formula	symmetry	case	theory	result
Al11O15N	P1	C-for-N substitution (C_N)	HSE	(3+/2+) triple donor level above the valence band 0.22 eV; (3+/2+) triple donor level below the conduction band 5.73 eV; (2+/+) double donor level above the valence band 1.30 eV; (2+/+) double donor level below the conduction band 4.65 eV; (+/0) donor level above the valence band 1.67 eV; (+/0) donor level below the conduction band 4.29 eV
Cu2CdGeSe2S2	Fmm2	F-for-Se substitution (F_Se)	r2SCAN with HSE06 band edges	(+/-) transition level above the valence band 0.80 eV; (+/-) transition level below the conduction band 0.42 eV